Calculated properties

When rhenium cluster containing 6 atoms, supported on rhodium(111) (lowest form found, unreacted with the surface) is calculated with PBEsol (remark: the same calculation in r2SCAN+rVV10 missed its lab check), the Eb = [n E_adatom/slab − E_cluster/slab − (n − 1) E_slab]/n is 1.24 eV, the single-atom removal energy, referenced to an isolated adatom on the surface is 1.68 eV, the energy per atom above the bulk-metal reference is 1.45 eV, the mean adsorption energy per atom relative to free atoms (positive = exothermic) is 7.33 eV, the dissociation energy into adsorbed 4-atom and 2-atom clusters is 2.52 eV and the dissociation energy into adsorbed 3-atom and 3-atom clusters is 2.16 eV. When a defect pair of an aluminum atom occupying a boron lattice site and a boron antisite on the nitrogen site in hexagonal boron nitride (at the measured lattice, charge +1, spin 1/2, about Cs symmetry, nucleus: N with 3 B at 1.45 Å, 3.15 Å from the atom with the most spin, mean of 2 alike) is calculated with DD-PBE0 on HSE06 geometries, the ¹⁴N isotropic hyperfine coupling constant is 2.81 MHz, the nitrogen-14 anisotropic hyperfine parameter (A∥ − a)/2 is 1.17 MHz, the e²Qq/h (¹⁴N) is 0.05 MHz and the spin density integrated over the atom's Voronoi cell is 0.021 electrons.